Computed values

With r2SCAN+rVV10, we obtain for C4H7AgN2O3 (C2221) an Ag 4d orbital occupancy per atom of 9.8, an occupied Ag 4d band center relative to the valence band maximum of -2.20 eV, a C 2p orbital occupancy per atom of 2.2, an occupied C 2p band center relative to the valence band maximum of -5.90 eV, an O 2p orbital occupancy per atom of 4.7 and an occupied O 2p band center relative to the valence band maximum of -3.63 eV.
With r²SCAN, we obtain for CaRhO3 (Cmcm) a Rh 4d orbital occupancy per atom of 7.0, a DOS-weighted average of E − E_F over occupied Rh 4d states of -3.47 eV, an O 2p orbital occupancy per atom of 5.0 and a DOS-weighted average of E − E_F over occupied O 2p states of -3.71 eV.
With r²SCAN, we obtain for Pr2O2(CN2) (P-3m1) a Pr 5d orbital occupancy per atom of 1.2, an occupied Pr 5d band center relative to the valence band maximum of -2.50 eV, a C 2p orbital occupancy per atom of 1.9, an occupied C 2p band center relative to the valence band maximum of -4.41 eV, an O 2p orbital occupancy per atom of 4.8 and an occupied O 2p band center relative to the valence band maximum of -1.81 eV.
Calculations on La4AuGa3 (Pmm2) with r²SCAN yield a La 5d orbital occupancy per atom of 2.1, a DOS-weighted average of E − E_F over occupied La 5d states of -1.60 eV, a La 4f orbital occupancy per atom of 0.1, a DOS-weighted average of E − E_F over occupied La 4f states of -1.14 eV, an Au 5d orbital occupancy per atom of 9.5 and a DOS-weighted average of E − E_F over occupied Au 5d states of -4.95 eV.
Calculations on Sc2Zn3Ga3 (Pmmm) with r²SCAN yield a Sc 3d orbital occupancy per atom of 2.2, a DOS-weighted average of E − E_F over occupied Sc 3d states of -1.71 eV, a Zn 3d orbital occupancy per atom of 9.9, a DOS-weighted average of E − E_F over occupied Zn 3d states of -7.33 eV, a Ga 4s orbital occupancy per atom of 1.3 and a DOS-weighted average of E − E_F over occupied Ga 4s states of -6.29 eV.
With r2SCAN+rVV10, we obtain for C10H3Br2Cl2IN2 (P1) an I 5p orbital occupancy per atom of 4.8, an occupied I 5p band center relative to the valence band maximum of -1.40 eV, a Br 4p orbital occupancy per atom of 5.0, an occupied Br 4p band center relative to the valence band maximum of -2.41 eV, a Cl 3p orbital occupancy per atom of 5.0 and an occupied Cl 3p band center relative to the valence band maximum of -3.02 eV.
With r²SCAN, we obtain for Y2Cr4Co3C3 (C2/c) an Y 4d orbital occupancy per atom of 2.2, a DOS-weighted average of E − E_F over occupied Y 4d states of -2.83 eV, a Cr 3d orbital occupancy per atom of 5.0, a DOS-weighted average of E − E_F over occupied Cr 3d states of -2.31 eV, a Co 3d orbital occupancy per atom of 7.7 and a DOS-weighted average of E − E_F over occupied Co 3d states of -2.49 eV.
Calculations on SrPb2IrO6 (P21/c) with r²SCAN yield a Pb 6s orbital occupancy per atom of 1.8, a DOS-weighted average of E − E_F over occupied Pb 6s states of -6.65 eV, a Pb 6p orbital occupancy per atom of 1.0, a DOS-weighted average of E − E_F over occupied Pb 6p states of -3.59 eV, an Ir 5d orbital occupancy per atom of 6.1 and a DOS-weighted average of E − E_F over occupied Ir 5d states of -4.98 eV.
With r²SCAN, we obtain for Co6GaB2 (Immm) a B 2p orbital occupancy per atom of 2.8 and a DOS-weighted average of E − E_F over occupied B 2p states of -5.30 eV.
Calculations on Ti2Ta4Ge3C3 (C2/c) with r²SCAN yield a Ti 3d orbital occupancy per atom of 2.9, a DOS-weighted average of E − E_F over occupied Ti 3d states of -2.84 eV, a Ta 5d orbital occupancy per atom of 3.9, a DOS-weighted average of E − E_F over occupied Ta 5d states of -3.71 eV, a Ge 4s orbital occupancy per atom of 1.4 and a DOS-weighted average of E − E_F over occupied Ge 4s states of -9.18 eV.
Calculations on Ba2SrPd4Sb3 (P-4m2) with r2SCAN+rVV10 yield a Sb 5p orbital occupancy per atom of 4.0 and a DOS-weighted average of E − E_F over occupied Sb 5p states of -2.87 eV.
Calculations on SrSnBi (Cm) with r2SCAN+rVV10 yield a Bi 6p orbital occupancy per atom of 3.7 and a DOS-weighted average of E − E_F over occupied Bi 6p states of -2.37 eV.
With r²SCAN, we obtain for Sr2TiO(PO4)2 (Cc) a Ti 3d orbital occupancy per atom of 1.9, an occupied Ti 3d band center relative to the valence band maximum of -3.12 eV, a P 3p orbital occupancy per atom of 1.0, an occupied P 3p band center relative to the valence band maximum of -4.84 eV, an O 2p orbital occupancy per atom of 5.0 and an occupied O 2p band center relative to the valence band maximum of -2.49 eV.
Calculations on C16H11Cl2NOS (P-1) with r2SCAN+rVV10 yield a N 2p orbital occupancy per atom of 3.7, an occupied N 2p band center relative to the valence band maximum of -6.10 eV, a S 3p orbital occupancy per atom of 3.9, an occupied S 3p band center relative to the valence band maximum of -3.02 eV, a Cl 3p orbital occupancy per atom of 5.0 and an occupied Cl 3p band center relative to the valence band maximum of -3.56 eV.
Calculations on NbVO4 (P21/c) with r2SCAN+U yield a Nb 4d orbital occupancy per atom of 2.5, an occupied Nb 4d band center relative to the valence band maximum of -5.60 eV, a V 3d orbital occupancy per atom of 3.1, an occupied V 3d band center relative to the valence band maximum of -2.29 eV, an O 2p orbital occupancy per atom of 4.9 and an occupied O 2p band center relative to the valence band maximum of -4.32 eV.
Calculations on Ba2Zn3In4Ga (P-4m2) with r²SCAN yield an In 5p orbital occupancy per atom of 2.8, a DOS-weighted average of E − E_F over occupied In 5p states of -2.34 eV, a Ga 4s orbital occupancy per atom of 1.2, a DOS-weighted average of E − E_F over occupied Ga 4s states of -6.22 eV, a Ga 4p orbital occupancy per atom of 2.4 and a DOS-weighted average of E − E_F over occupied Ga 4p states of -2.93 eV.
Calculations on ScAlSi (Pnma) with r²SCAN yield a Sc 3d orbital occupancy per atom of 2.1, a DOS-weighted average of E − E_F over occupied Sc 3d states of -2.13 eV, an Al 3p orbital occupancy per atom of 2.2, a DOS-weighted average of E − E_F over occupied Al 3p states of -4.68 eV, a Si 3p orbital occupancy per atom of 3.1 and a DOS-weighted average of E − E_F over occupied Si 3p states of -3.93 eV.
Calculations on KFeVS3 (P21/m) with r²SCAN yield a S 3p orbital occupancy per atom of 4.8 and an occupied S 3p band center relative to the valence band maximum of -3.51 eV.
Calculations on SrInNbO5 (C2/c) with r²SCAN yield an In 5s orbital occupancy per atom of 0.5, an occupied In 5s band center relative to the valence band maximum of -4.85 eV, an In 5p orbital occupancy per atom of 0.7, an occupied In 5p band center relative to the valence band maximum of -2.90 eV, a Nb 4d orbital occupancy per atom of 2.5 and an occupied Nb 4d band center relative to the valence band maximum of -3.47 eV.
Calculations on Tl3SbS4 (P-1) with r2SCAN+rVV10 yield a Tl 6s orbital occupancy per atom of 1.9, an occupied Tl 6s band center relative to the valence band maximum of -4.04 eV, a Tl 6p orbital occupancy per atom of 1.0, a Sb 5s orbital occupancy per atom of 1.3, an occupied Sb 5s band center relative to the valence band maximum of -10.64 eV and a Sb 5p orbital occupancy per atom of 2.5.
With r²SCAN, we obtain for La3Cu4P4F2 (I4/mmm) a La 5d orbital occupancy per atom of 1.8, a DOS-weighted average of E − E_F over occupied La 5d states of -3.90 eV, a La 4f orbital occupancy per atom of 0.2, a DOS-weighted average of E − E_F over occupied La 4f states of -2.61 eV, a Cu 3d orbital occupancy per atom of 9.7 and a DOS-weighted average of E − E_F over occupied Cu 3d states of -3.45 eV.
With r²SCAN, we obtain for Sr3GaAl3 (C2/m) a Ga 4s orbital occupancy per atom of 1.2, a DOS-weighted average of E − E_F over occupied Ga 4s states of -6.55 eV, a Ga 4p orbital occupancy per atom of 2.8, a DOS-weighted average of E − E_F over occupied Ga 4p states of -2.49 eV, an Al 3p orbital occupancy per atom of 2.7 and a DOS-weighted average of E − E_F over occupied Al 3p states of -1.70 eV.
With r2SCAN+rVV10, we obtain for Ca2AsP (P-6m2) an As 4s orbital occupancy per atom of 1.8, an occupied As 4s band center relative to the valence band maximum of -10.48 eV, an As 4p orbital occupancy per atom of 4.5, an occupied As 4p band center relative to the valence band maximum of -2.36 eV, a P 3p orbital occupancy per atom of 4.5 and an occupied P 3p band center relative to the valence band maximum of -2.64 eV.
With r²SCAN, we obtain for AgZrO(AsO4) (C2/c) an Ag 4d orbital occupancy per atom of 9.9, an occupied Ag 4d band center relative to the valence band maximum of -1.23 eV, a Zr 4d orbital occupancy per atom of 1.7, an occupied Zr 4d band center relative to the valence band maximum of -4.08 eV, an As 4s orbital occupancy per atom of 0.5 and an occupied As 4s band center relative to the valence band maximum of -9.58 eV.
With r²SCAN, we obtain for HgP2H4 (Cc) a Hg 5d orbital occupancy per atom of 10, an occupied Hg 5d band center relative to the valence band maximum of -4.90 eV, a P 3p orbital occupancy per atom of 3.4, an occupied P 3p band center relative to the valence band maximum of -3.30 eV, a H 1s orbital occupancy per atom of 0.9 and an occupied H 1s band center relative to the valence band maximum of -5.07 eV.
Calculations on Hf2PbC (P63/mmc) with r²SCAN yield a Hf 5d orbital occupancy per atom of 3.0, a Pb 6s orbital occupancy per atom of 1.5, a DOS-weighted average of E − E_F over occupied Pb 6s states of -9.27 eV, a Pb 6p orbital occupancy per atom of 2.7, a DOS-weighted average of E − E_F over occupied Pb 6p states of -3.25 eV and a C 2p orbital occupancy per atom of 3.3.
With r²SCAN, we obtain for Sr2Pt4GaSn3 (P-4m2) a Pt 5d orbital occupancy per atom of 9.1, a DOS-weighted average of E − E_F over occupied Pt 5d states of -3.40 eV, a Ga 4s orbital occupancy per atom of 1.4, a DOS-weighted average of E − E_F over occupied Ga 4s states of -6.31 eV, a Ga 4p orbital occupancy per atom of 2.2 and a DOS-weighted average of E − E_F over occupied Ga 4p states of -3.14 eV.
Calculations on Tl3UPu2Te6 (C2/m) with r2SCAN+rVV10 yield a Pu 6d orbital occupancy per atom of 2.1, a Pu 5f orbital occupancy per atom of 5.4, an occupied Pu 5f band center relative to the valence band maximum of -1.13 eV, a Te 5s orbital occupancy per atom of 1.6, an occupied Te 5s band center relative to the valence band maximum of -11.01 eV and a Te 5p orbital occupancy per atom of 4.3.
Calculations on C16H10ClNO2 (P-1) with r2SCAN+rVV10 yield a C 2p orbital occupancy per atom of 2.7, an occupied C 2p band center relative to the valence band maximum of -4.61 eV, a H 1s orbital occupancy per atom of 0.7, an occupied H 1s band center relative to the valence band maximum of -5.44 eV, an O 2p orbital occupancy per atom of 4.3 and an occupied O 2p band center relative to the valence band maximum of -3.99 eV.
With r²SCAN, we obtain for La4O4S3 (Amm2) a La 5d orbital occupancy per atom of 1.3, an occupied La 5d band center relative to the valence band maximum of -2.57 eV, a La 4f orbital occupancy per atom of 0.2, an occupied La 4f band center relative to the valence band maximum of -1.76 eV, an O 2p orbital occupancy per atom of 4.7 and an occupied O 2p band center relative to the valence band maximum of -2.29 eV.
Calculations on Ac3CmZr4O14 (R-3m) with r²SCAN yield a Cm 5f electron count per atom (filled states) of 7.1, an occupied Cm 5f band center relative to the VBM of -1.12 eV, a Zr 4d orbital occupancy per atom of 1.7, an occupied Zr 4d band center relative to the valence band maximum of -3.26 eV, an O 2p orbital occupancy per atom of 4.8 and an occupied O 2p band center relative to the valence band maximum of -2.30 eV.
With r2SCAN+U, we obtain for BaEu2Mn2O7 (Cmcm) a Ba 5p orbital occupancy per atom of 5.9, a DOS-weighted average of E − E_F over occupied Ba 5p states of -11.57 eV, a Eu 5d orbital occupancy per atom of 1.1, a DOS-weighted average of E − E_F over occupied Eu 5d states of -3.80 eV, a Eu 4f orbital occupancy per atom of 6.4 and a DOS-weighted average of E − E_F over occupied Eu 4f states of -0.87 eV.